| compound | space group | functional | result | observed |
|---|---|---|---|---|
| orthorhombic SrBi<sub>2</sub>OsO<sub>8</sub> | Cmmm, no. 65 | DFT (r2SCAN) | nearest neighbours (Os–O) 1.81 Å; nearest neighbours (Bi–O) 2.16 Å; nearest neighbours (Sr–O) 2.46 Å | - |
| trigonal Ho<sub>2</sub>CF<sub>2</sub> | P-3m1, no. 164 | DFT (r2SCAN) | mean electron effective mass 0.54 electron masses | - |
| YAuIn2 | I4/mmm | DFT (r2SCAN) | electrons per atom (filled shells, Y 4d) 2.3; band centre from the Fermi level (filled shells, Y 4d) -2.54 eV; electrons per atom (filled shells, Au 5d) 9.6; band centre from the Fermi level (filled shells, Au 5d) -4.96 eV; electrons per atom (filled shells, In 5s) 1.2; band centre from the Fermi level (filled shells, In 5s) -5.55 eV | - |
| orthorhombic SrMgAg | Pnma, no. 62 | DFT (r2SCAN) | resistivity times mean free path along worst axis 24.6 ×10⁻¹⁶ Ω m² | - |
| PbAl2(SeO3)4 | P1 | DFT (r2SCAN) | mean electron effective mass 1.40 electron masses | - |
| monoclinic C<sub>12</sub>H<sub>15</sub>NO<sub>6</sub> | P2<sub>1</sub>, no. 4 | r2SCAN+rVV10 | electron mass (at 7° from a) 26 m_e; electron mass (along b) 28 m_e | - |
| orthorhombic TaVMo<sub>3</sub> | Cmcm, no. 63 | DFT (r2SCAN) | unscreened plasma energy of free electrons 6.78 eV; least unscreened plasma energy over polarisations 6.13 eV; lowest plasmon 11.17 eV; plasmonic quality −ε1/ε2 at 633 nm 0.06; sunlight absorbed by an opaque piece 33 %; daylight through a 10 nm film 14 % | - |
| In4Sn | C2/m | DFT (r2SCAN) | formation energy 0.05 eV per atom | - |
| M'-terbium tantalate | - | DFT (r2SCAN) | mean Bader charge (Tb) 2.26 e; mean Bader charge (Ta) 2.97 e; mean Bader charge (O) -1.31 e | - |
| cubic AuSbAs | P2<sub>1</sub>3, no. 198 | DFT (r2SCAN) | colour CIELAB (L*) 82; colour CIELAB (a*) 1; colour CIELAB (b*) 1; colour CIELAB (C*) 1 | - |
| orthorhombic Sm<sub>2</sub>Co<sub>3</sub>Ge<sub>5</sub> | Ibam, no. 72 | DFT (r2SCAN) | plasma frequency 2.62 eV; rms Fermi velocity 2.92 ×10⁵ m/s; resistivity times mean free path 23.1 ×10⁻¹⁶ Ω m²; lowest plasma frequency 2.49 eV; highest plasma frequency 2.74 eV; resistivity times mean free path along best axis 22.4 ×10⁻¹⁶ Ω m² | - |
| rhombohedral V<sub>2</sub>CS<sub>2</sub> | R-3m, no. 166 | r2SCAN+rVV10 | resistivity times mean free path along worst axis 116 ×10⁻¹⁶ Ω m² | - |
| Pt2Cu3Au | P4/mmm | DFT (r2SCAN) | unscreened plasma energy of free electrons 6.73 eV; least unscreened plasma energy over polarisations 6.31 eV; plasmonic quality −ε1/ε2 at 633 nm 0.65; sunlight absorbed by an opaque piece 31 %; daylight through a 10 nm film 28 %; width of hyperbolic range 0.00 eV | - |
| orthorhombic Hf<sub>2</sub>Pt<sub>2</sub>CuZn | Ibam, no. 72 | DFT (r2SCAN) | absorption of a small sphere in water (400 to 700 nm) 14 μm²/μm³; absorption of a small sphere in water (700 to 1350 nm) 4.8 μm²/μm³ | - |
| MoSi2-type HfPd<sub>2</sub> | - | DFT (r2SCAN) | quadrupole coupling size (Pd) 155 MHz; highest NQR line (Pd) 46.6 MHz | - |
| orthorhombic La<sub>2</sub>Pd<sub>3</sub>Ge<sub>5</sub> | Ibam, no. 72 | DFT (r2SCAN) | electrons per atom (filled shells, Ge 4s) 1.4; band centre from the Fermi level (filled shells, Ge 4s) -8.82 eV; electrons per atom (filled shells, Ge 4p) 2.7; band centre from the Fermi level (filled shells, Ge 4p) -3.38 eV | - |
| monoclinic C<sub>15</sub>H<sub>15</sub>NO | P2<sub>1</sub>, no. 4 | r2SCAN+rVV10 | mean electron effective mass 4.50 electron masses | - |
| rhombohedral K<sub>3</sub>CeAc<sub>3</sub>O<sub>8</sub> | R-3m, no. 166 | DFT (r2SCAN) | electron density of states mass 35 m_e; effective density of conduction states at 300 K 5.1e+21 per cm³; distance to the next conduction band 0.23 eV; hole mass 2.3 m_e; hole density of states mass 4.9 m_e; effective density of valence states at 300 K 2.7e+20 per cm³ | - |
| monoclinic Ba<sub>2</sub>MgCl<sub>6</sub> | P2<sub>1</sub>/c, no. 14 | r2SCAN+rVV10 shifted to the HSE06 gap | refractive index at long wavelengths 1.74; electronic permittivity 3.04; refractive index at 589 nm 1.77; birefringence at long wavelengths 0.015; birefringence at 589 nm 0.015; Abbe number 46 | Ba2MgCl6 (phase not stated): refractive index 1.726 (at 589 nm, greatest principal value) |
| orthorhombic AuSn<sub>4</sub>Sb | Cmcm, no. 63 | DFT (r2SCAN) | mean Bader basin volume (Au) 25.3 Å³; mean Bader basin volume (Sn) 26.1 Å³; mean Bader basin volume (Sb) 28.8 Å³ | - |
| Na2CrH5 | Pnma | r2SCAN shifted to the HSE06 gap | refractive index at long wavelengths 1.82; electronic permittivity 3.30; refractive index at 589 nm 1.87; birefringence at long wavelengths 0.036; birefringence at 589 nm 0.044; Abbe number 23 | - |
| tetragonal Sc<sub>4</sub>MnPt<sub>5</sub> | P4/mmm, no. 123 | DFT (r2SCAN) | elastic constant (C11) 189 GPa; elastic constant (C12) 141 GPa; elastic constant (C13) 133 GPa; elastic constant (C33) 197 GPa; elastic constant (C44) 60.9 GPa; elastic constant (C66) 65.4 GPa | - |
| HfNb4Ir5 | P4/mmm | DFT (r2SCAN) | mean Bader basin volume (Hf) 12.0 Å³; mean Bader basin volume (Nb) 12.8 Å³; mean Bader basin volume (Ir) 19.6 Å³ | - |
| tetragonal HfBi<sub>4</sub> | P4/mcc, no. 124 | r2SCAN+rVV10 | wavelength (dip in reflectance) 510 nm; reflectance (dip in reflectance) 56 % | - |